First-principles data

AK13 predicts that O8 P2 Te1 (No. 12) has an electron effective mass m* of 1.75 mₑ. N12 gives PbTi3O7 (P21/m) (-3% uniaxial strain along [100]) a theoretical Eg^dir of 2.263 eV. PET-OMat-S (machine-learned potential) predicts that Al3 Co1 Cu2 Li1 Sc1 Ta1 (No. 6) (remark: without LO-TO splitting) has a maximum zone-center phonon frequency (no LO-TO splitting) of 381 cm-1. r²SCAN-L gives Ge1 Mn2 W1 (No. 123) (+1.5% isotropic strain within the (001) plane) a density of states within about 0.2 eV of the Fermi energy of 0.396 states/eV per atom, a mean carrier speed at the Fermi energy of 3.531 10⁵ m/s, an E(ε) − E(0) of 9.055 meV per atom and a direction-averaged in-plane stress σip (positive for tension) of 6.442 GPa. r2SCAN gives Au2 Ba2 Hf1 S5 (No. 12) a V/N of 24.3 Å^3/atom. MACE-MPA-0 (machine-learned potential) predicts that Ti2InTe4 (P2/m) (on the lattice of Zr2InTe4) has a shear modulus (VRH average) of 10.94 GPa, an aggregate Young's modulus Y (VRH) of 26.56 GPa, a Poisson's ratio (Voigt–Reuss–Hill average) of 0.214, a longitudinal sound speed in the polycrystalline material of 2.442 km/s, a polycrystalline transverse sound velocity of 1.473 km/s and a Debye temperature (elastic) of 149.8 K. TPSS gives Cr1 Mn1 Ni6 (No. 123) a magnetization M of 0.79 Bohr magnetons per atom. PBEsol predicts that Pb2ZnF6 (I4/mmm) has a V/N of 13.7 Å^3/atom. LDA predicts that S1 V1 (No. 63) (in the unit cell of VSe) has a magnetization M of 0.00 Bohr magnetons per atom. EAM (force field) predicts that Au1 Cu7 Pt1 (No. 44) (+1.6% isotropic strain within the (100) plane) has a V/N of 12.7 Å^3/atom. revTPSS predicts that Cd1 Mg2 O6 Sn3 (No. 8) (remark: doubtful: it includes the strain energy of another functional's geometry) has a formation energy of -1.69 eV/atom. PBEsol predicts that MgLa3Ce3Sn (P-4m2) (+3% biaxial strain in the (110) plane, other dimensions held) has a mean NN distance of 3.440 Å, a shortest bond length from Ce to its first coordination sphere of 3.440 Å and a maximum first-shell Ce–neighbour separation r_max of 3.543 Å. LDA predicts that Co2Rh4Ni5 (P-1) has a density of states within about 0.4 eV of the Fermi energy of 1.556 states/eV per atom, an electron spin polarization in an energy window around EF of -17.82 % and a highest spin magnetic moment among all atomic sites of 1.591 μB. HSE06+D3 predicts that Se2 Si1 (No. 72) (at 2 GPa) has a theoretical Eg^dir of 2.895 eV and a median energy of optical excitations of 7.280 eV. PBEsol+D3(BJ) predicts that ordered Cd0.125Mg0.875S0.75Se0.25 (No. 156) has a hole effective mass (harmonic mean over directions) of 0.646 mₑ. r2SCAN predicts that ordered SrSi0.5Ge0.5H6 (No. 166) (+2.4% isotropic strain within the (0001) plane) has a theoretical Eg^dir of 2.590 eV. PBEsol predicts that Au2 Ni1 (No. 139) (remark: doubtful: it relaxed to a cell whose proportions differ from the given one's by over 8%) has a reflectivity at 589 nm of 60.93 %, a refractive index at 589 nm of 2.517, an extinction coefficient κ (λ = 589 nm) of 3.660 and an extinction coefficient κ (λ = 193 nm) of 1.632. r²SCAN+D3(BJ) predicts that W4S3Se5 (Pm) (+0.8% biaxial strain in the (001) plane) has a hole effective mass (harmonic mean over directions) of 0.713 mₑ, an E(ε) − E(0) of 1.957 meV per atom and a direction-averaged in-plane stress σip (positive for tension) of 2.065 GPa. HSE06 predicts that Hf4 N4 Zr1 (No. 87) (-1.5% isotropic strain within the (001) plane) has a theoretical E_gap of 0.00 eV. PBEsol predicts that VMn2Si (P4/mmm) (+3% biaxial strain in the (001) plane, other dimensions held) has an orbital moment m_orb of the most strongly magnetic element of 0.013 μB, an E(ε) − E(0) of 33.87 meV per atom and a direction-averaged in-plane stress σip (positive for tension) of 15.65 GPa. PBEsol predicts that Bi2 Li1 O6 Sc1 (No. 146) has a theoretical E_gap of 0.81 eV. r2SCAN predicts that Ag1 F6 Tl1 V1 (No. 216) (-4.5% biaxial (111) strain at constant perpendicular cell length) has a magnetization M of 0.11 Bohr magnetons per atom. PBEsol predicts that Hf3PbO (Cmcm) (-3% biaxial strain in the (010) plane, other dimensions held) has a density of states within about 0.2 eV of the Fermi energy of 0.494 states/eV per atom and a direction-averaged in-plane stress σip (positive for tension) of -10.58 GPa. r2SCAN predicts that Co4 Eu1 P3 (No. 123) has a polycrystalline transverse sound velocity of 3.378 km/s and a Debye temperature (elastic) of 466.1 K.